The (100) face of ClCsO₃ (Pmn2₁) (13.1 Å thick) was studied in PW91, where its valence band maximum below the vacuum level equals 5.97 eV. A sheet of MgCdCl4 (C2/m) (3 layers) was studied in PBE+D3(BJ), where its valence band maximum below the vacuum level equals 7.87 eV. Within PBEsol+D3(BJ), a two-dimensional crystal of germanium monophosphide (C2/m) (2 monolayers) is found to have a valence band maximum below the vacuum level of 4.95 eV. Within DFT-PBEsol, the (010) face of ordered In₀.₅Al₀.₅N (Pna2₁) (13.3 Å thick) is found to have a valence band maximum below the vacuum level of 5.62 eV. Within PBE+D3(BJ), a two-dimensional crystal of SSeW (P3m1) (3 monolayers) (remark: doubtful) is found to have a valence band maximum below the vacuum level of 5.65 eV. Within DFT-PBE, the (112̄0) face of wurtzite tin monocarbide (P6₃mc) (H-passivated thin film, t = 7.1 Å) is found to have a valence band maximum below the vacuum level of 4.78 eV. Within DFT-PBEsol, the (111) face of fluorite-type strontium difluoride (16.6 Å thick) is found to have a valence band maximum below the vacuum level of 7.75 eV. As measured, SrF2 (Fm-3m) has an ionisation energy of 10.96 eV (printed as work function, counted from valence band top). Within DFT-r2SCAN, the (100) face of ordered AgIn₀.₅Ga₀.₅Se₂ (I4̄) (15.0 Å thick) is found to have a valence band maximum below the vacuum level of 5.89 eV. The (112̄0) face of ordered HgSe₀.₅Te₀.₅ (R3m) (9.0 Å thick) was studied in HSEsol, where its valence band maximum below the vacuum level equals 5.58 eV. A two-dimensional crystal of zirconium(II) fluoride was studied in HSE06@PBE, where its valence band maximum below the vacuum level equals 4.42 eV. Within PW91, the (010) face of AlGaS₃ (C2/m) (7.2 Å thick) is found to have a valence band maximum below the vacuum level of 5.21 eV. Within DFT-PBE, the (112̄0) face of ordered In₀.₈Ga₀.₂Sb (R3m) (7.0 Å thick) is found to have a valence band maximum below the vacuum level of 4.60 eV. Within WC, the (100) surface of BaCa2As2 (Cmc21) (6.9 Å film) is found to have a valence band maximum below the vacuum level of 2.97 eV. Within r2SCAN+D3(BJ), a sheet of PbZnTe2 (P63mc) (1 layer) (remark: doubtful) is found to have a valence band maximum below the vacuum level of 5.62 eV. A sheet of HfSSe (P3m1) (1 layer) was studied in DFT (LDA) (remark: doubtful), where its valence band maximum below the vacuum level equals 5.78 eV. The (010) surface of GaAl3As4 (Cm) (6.0 Å film) was studied in DFT (LDA), where its valence band maximum below the vacuum level equals 5.61 eV.